Calculated properties

D024 TiPt3, Pd dopant on a Pt site (site 1 of 2), substitution level 1/24; r2SCAN; substitution energy 0.2 eV
RbHgBiBr6 (P312), (11-20) surface, 3.7 Å film; PBEsol; conduction band minimum below the vacuum level 3.6 eV
ZrTa3V8 (No. 156), neutral vanadium vacancy (site 3 of 4), 36-atom simulation cell; r2SCAN; largest displacement magnitude among host-lattice atoms 0.293 Å
TaRuCo2 (No. 139); MACE-MPA-0 (machine-learned potential); C44 125.1 GPa; νH 0.318; aggregate compressional wave velocity VP 5.343 km s⁻¹; transverse elastic wave velocity in the polycrystal 2.762 km s⁻¹; θD from elastic constants 390.3 K
CdZnIn4O8 (No. 12), neutral Zn interstitial, 28-atom cell, chemical potentials of the pure elements; PBEsol; E_f 1.5 eV
(11-20)-oriented V2IrC surface (No. 160), slab thickness = 7.1 Å; PBEsol; mean density of states in a window of roughly ±0.2 eV centred on EF 0.901 states/eV per atom
(110)-oriented AgCu surface (No. 123), slab thickness = 8.2 Å; vdW-DF-C09; vacuum work function 4.4 eV
Ba3Ca3Mg2 (No. 12); PET-MAD-S 1.6 (machine-learned potential); volume per atom 45 Å3/atom
(010)-oriented Ba2GeO2S2 surface (No. 11), slab thickness = 9.2 Å; PBEsol; ionisation energy 5.8 eV
MgZnO2 (No. 122), Ga dopant on a Zn site, (001)-oriented, in-plane biaxial strain of +0.75%, 1 of 8 sites doped; PBEsol; length of lattice vector a 4.576 Å; cell length c 9.151 Å; average distance from the dopant site to its 4 nearest neighbors 1.898 Å; relative variation of the volume per atom 0.689 %
VPt2S4Te2 (No. 12), 2D sheet, thickness 1 layer; rVV10; cleaving energy 0.5 J/m2
SiBiTe3, 2D sheet; sX-LDA; conduction band minimum below the vacuum level 4.2 eV
NiSnSb (No. 166); PBEsol; mean density of states in a window of roughly ±0.4 eV centred on EF 0.511 states/eV per atom
TaMo15 (No. 221), neutral H interstitial, Ta-rich case, periodic cell with 32 atoms; HSE06 (remark: doubtful: it includes the strain energy of another functional's geometry); E_f 0.4 eV
InGa3Al4N8 (No. 1), neutral antisite Al on the Ga sublattice (site 2 of 3), 32-atom cell, chemical potentials of the pure elements; PET-OMat-S (machine-learned potential); E_f -1.9 eV
(11-20)-oriented Zr3N2 surface (No. 160), slab thickness = 8.0 Å; HISS; calculated energy band gap 0.0 eV